RPBE gives adsorbed Mg cluster of size n = 3 on Pt(111) (lowest form found, unreacted with the surface) (remark: the same calculation in r2SCAN+rVV10 missed its lab check) a cluster binding energy per atom vs. separated adatoms on the surface (positive = bound) of -0.14 eV, an energy to remove one atom from the cluster as an isolated adatom of -0.18 eV, an energy per atom relative to the bulk metal of -1.19 eV and an E_b = (E_slab + n E_atom − E_cluster/slab)/n of 2.52 eV.

DFT (PBEsol) predicts that Nb_6 on α-cristobalite SiO2(101) with 4.9 F/nm² (lowest form found, unreacted with the surface) (remark: the same calculation in r2SCAN+rVV10 missed its lab check; rests on an intact structure that is metastable against reacting with the surface) has a cluster binding energy per atom vs. separated adatoms on the surface (positive = bound) of 4.61 eV, an energy to remove one atom from the cluster as an isolated adatom of 5.79 eV, an energy per atom relative to the bulk metal of 2.68 eV, a fragmentation energy into adsorbed clusters of 4 and 2 atoms of 5.93 eV and a fragmentation energy into adsorbed clusters of 3 and 3 atoms of 5.87 eV.

r2SCAN+rVV10 predicts that Fe_5 on F-terminated TiN(111), F filling every site of the next N layer (lowest form found, unreacted with the surface) (remark: this method missed its lab check; a larger cell may hold a lower, longer shape; rests on an intact structure that is metastable against reacting with the surface; an idealized termination) has a cluster binding energy per atom vs. separated adatoms on the surface (positive = bound) of 1.74 eV, an energy to remove one atom from the cluster as an isolated adatom of 2.82 eV, an energy per atom relative to the bulk metal of 2.56 eV, an E_b = (E_slab + n E_atom − E_cluster/slab)/n of 2.32 eV and a fragmentation energy into adsorbed clusters of 3 and 2 atoms of 4.16 eV.

DFT (PBEsol) predicts that a 6-atom W cluster on hydroxylated monoclinic HfO2(-111), with 2.3 terminal OH and 2.3 bridging OH per nm² (lowest form found, unreacted with the surface) (remark: the same calculation in r2SCAN+rVV10 missed its lab check; rests on an intact structure that is metastable against reacting with the surface; a lower structure may have been missed) has a cluster binding energy per atom vs. separated adatoms on the surface (positive = bound) of 3.28 eV, an energy per atom relative to the bulk metal of 2.97 eV and an E_b = (E_slab + n E_atom − E_cluster/slab)/n of 6.17 eV.

r2SCAN+rVV10 gives adsorbed Re cluster of size n = 2 on Cu(111) (lowest form found, unreacted with the surface) (remark: this method missed its lab check) a cluster binding energy per atom vs. separated adatoms on the surface (positive = bound) of 1.21 eV, an energy to remove one atom from the cluster as an isolated adatom of 2.42 eV, an energy per atom relative to the bulk metal of 3.62 eV and an E_b = (E_slab + n E_atom − E_cluster/slab)/n of 4.34 eV.

rev-vdW-DF2 gives rhenium cluster (n = 2) on a bare InP(110) substrate (lowest form found, including any reaction with the surface) (remark: the same calculation in r2SCAN+rVV10 missed its lab check; may include a change of the surface itself; an atom lies within the surface; it reacts with the surface, and a lower structure may well be missing) a cluster binding energy per atom vs. separated adatoms on the surface (positive = bound) of 1.00 eV, an energy per atom relative to the bulk metal of 2.01 eV and an E_b = (E_slab + n E_atom − E_cluster/slab)/n of 6.08 eV.

r2SCAN+rVV10 predicts that a cluster of 2 rhodium atoms on bare Si0.5Ge0.5(100) p(2×2) with buckled (asymmetric) dimers (lowest form found, including any reaction with the surface) (remark: this method missed its lab check; an atom lies within the surface; the lowest form lies wholly beneath the top layer; it reacts with the surface, and a lower structure may well be missing) has a cluster binding energy per atom vs. separated adatoms on the surface (positive = bound) of 0.49 eV and an energy per atom relative to the bulk metal of 0.03 eV.

r2SCAN+rVV10 predicts that aluminum cluster (n = 3) on a bare TiC(100) substrate (lowest form found, unreacted with the surface) (remark: this method missed its lab check) has a cluster binding energy per atom vs. separated adatoms on the surface (positive = bound) of 0.49 eV, an energy to remove one atom from the cluster as an isolated adatom of 0.98 eV, an energy per atom relative to the bulk metal of 0.37 eV and an E_b = (E_slab + n E_atom − E_cluster/slab)/n of 3.37 eV.

DFT (PBEsol) gives a supported cluster of 5 manganese atoms on bare β-Si3N4(0001) (lowest form found, unreacted with the surface) (remark: the same calculation in r2SCAN+rVV10 missed its lab check; the surface is metastable, as it has a lower form) a cluster binding energy per atom vs. separated adatoms on the surface (positive = bound) of -0.54 eV, an E_b = (E_slab + n E_atom − E_cluster/slab)/n of 4.24 eV and a fragmentation energy into adsorbed clusters of 3 and 2 atoms of -0.64 eV.

r2SCAN+rVV10 predicts that rhenium cluster (n = 2) on a bare TaC(100) substrate (lowest form found, unreacted with the surface) (remark: this method missed its lab check) has a cluster binding energy per atom vs. separated adatoms on the surface (positive = bound) of 1.01 eV, an energy to remove one atom from the cluster as an isolated adatom of 2.01 eV, an energy per atom relative to the bulk metal of 2.63 eV and an E_b = (E_slab + n E_atom − E_cluster/slab)/n of 5.33 eV.

RPBE gives titanium cluster (n = 3) on a bare RuO2(110) substrate (lowest form found, including any reaction with the surface) (remark: the same calculation in r2SCAN+rVV10 missed its lab check; it reacts with the surface, and a lower structure may well be missing; the slab's magnetism may be an artefact) a cluster binding energy per atom vs. separated adatoms on the surface (positive = bound) of 0.84 eV.

r2SCAN+rVV10 gives supported Au_6 on the bare CoSi2(111) surface terminated by the Si-Co-Si trilayer (lowest form found, unreacted with the surface) (remark: this method missed its lab check) a cluster binding energy per atom vs. separated adatoms on the surface (positive = bound) of -0.34 eV, an energy per atom relative to the bulk metal of -0.01 eV, an E_b = (E_slab + n E_atom − E_cluster/slab)/n of 3.82 eV, a fragmentation energy into adsorbed clusters of 4 and 2 atoms of 0.00 eV and a fragmentation energy into adsorbed clusters of 3 and 3 atoms of 0.07 eV.

r2SCAN+rVV10 gives adsorbed Fe cluster of size n = 5 on Ag(111) (lowest form found, unreacted with the surface) (remark: this method missed its lab check) a cluster binding energy per atom vs. separated adatoms on the surface (positive = bound) of 0.91 eV, an energy to remove one atom from the cluster as an isolated adatom of 1.51 eV, an energy per atom relative to the bulk metal of 1.55 eV, an E_b = (E_slab + n E_atom − E_cluster/slab)/n of 3.34 eV and a fragmentation energy into adsorbed clusters of 3 and 2 atoms of 2.18 eV.

RPBE predicts that adsorbed Mn cluster of size n = 5 on Ir(111) (lowest form found, unreacted with the surface) (remark: the same calculation in r2SCAN+rVV10 missed its lab check) has a cluster binding energy per atom vs. separated adatoms on the surface (positive = bound) of 0.07 eV, an energy to remove one atom from the cluster as an isolated adatom of 0.18 eV, an E_b = (E_slab + n E_atom − E_cluster/slab)/n of 3.36 eV and a fragmentation energy into adsorbed clusters of 3 and 2 atoms of 0.22 eV.

HSE06+D3(BJ)//r2SCAN+rVV10 predicts that 4-atom In cluster on the clean buckled-dimer Si(100)-p(2×2) surface (lowest form found, unreacted with the surface) (remark: the same calculation in r2SCAN+rVV10 missed its lab check; the flat form isn't level) has a cluster binding energy per atom vs. separated adatoms on the surface (positive = bound) of 0.32 eV, an E_b = (E_slab + n E_atom − E_cluster/slab)/n of 3.00 eV and a fragmentation energy into adsorbed clusters of 2 and 2 atoms of -0.29 eV.

RPBE predicts that a 4-atom Ti cluster on bare RuAl(110) (lowest form found, unreacted with the surface) (remark: the same calculation in r2SCAN+rVV10 missed its lab check) has a cluster binding energy per atom vs. separated adatoms on the surface (positive = bound) of -0.29 eV, an energy to remove one atom from the cluster as an isolated adatom of -0.47 eV, an energy per atom relative to the bulk metal of -0.27 eV, an E_b = (E_slab + n E_atom − E_cluster/slab)/n of 5.08 eV and a fragmentation energy into adsorbed clusters of 2 and 2 atoms of -0.71 eV.